Formula	System	Functional	Remark	Reaction barrier with respect to the adsorbed reactant [eV]	ETS relative to the separated reactants [eV]	Backward reaction barrier [eV]	Overall activation barrier (maximum energy increase from any state to a subsequent one) [eV]
α-MoO3 (010), clean surface	ligand transfer O* + MoF6 → O-MoF5* + F*, which hands F to a top Mo atom (originally bonded to 6 O), A = 1.29 nm² per surface cell	r2SCAN+rVV10	not checked against measurements; a higher saddle may lie on the way; a lower path may exist; the slab may be too thin	1.00	0.59	0.37	1.00